Simulation summary

When a Se_S^{0} center (site 1 of 3) in Cd6S5Se (space group R3, no. 146) (24-atom cell, from the pure elements) is calculated with HSE, the defect formation enthalpy ΔH_f is 0.1 eV. We ran r²SCAN+D3(BJ)+SOC on a Va_Al^{0} center (next to 3 Ga, 2 Ge and 5 W) in Al3GaW3Ge2 (space group C2, no. 5) (27-atom cell, from the pure elements) (remark: doubtful: it includes the strain energy of another functional's geometry) and found that its defect formation enthalpy ΔH_f is 3.1 eV.